crystal; space group; case; method; remark; result; measured
intermetallic FeIr6Pt; P4/mmm; neutral V_Ir (next to 8 Ir and 4 Pt), periodic cell with 32 atoms; PBEsol; -; "density of states within about 0.4 eV of the Fermi level 1.147 states/eV per atom; spin polarisation near the Fermi level 10.78 %; net spin moment of the cell 8.304 μB; largest spin moment on one atom 2.256 μB"; -
rhodium antimonide (Rh2Sb); Pnma; (100)-oriented surface, film 8.5 angstroms in thickness; N12; -; work function 4.06 eV; -
Ni3Se4O10Cl2; C2/m; -; AM05+U; not the ground state; largest spin moment on one atom 1.776 μB; -
Cu2SiS3; Cmc2_1; Ni_Cu, 1/12 substitution; DD-r2SCANH; -; "calculated widest gap near the Fermi level 2.189 eV; calculated gap between filled and empty levels 2.189 eV; net spin moment of the cell 1 μB; largest spin moment on one atom 0.933 μB"; undoped Cu2SiS3 (phase not stated): band gap 2.56 eV
Pt9CuZn2; P4/mmm; neutral Cu-on-Pt antisite (site 1 of 4), 48-atom cell, from the pure elements; r²SCAN; -; defect formation energy 0.19 eV; -
calcium zinc antimonide (Ca5Zn2Sb); Fmmm; neutral V_Ca (14-fold site), periodic cell with 32 atoms; LDA; -; density of states within about 0.4 eV of the Fermi level 0.856 states/eV per atom; -
mercury tin sulfide (HgSnS); P3m1; (11-20)-oriented surface, film 5.9 angstroms in thickness; HSE06; -; calculated band gap 1.79 eV; -
intermetallic ScIrSn; P-62m; -; vdW-DF-cx; -; density of states within about 0.2 eV of the Fermi level 0.549 states/eV per atom; -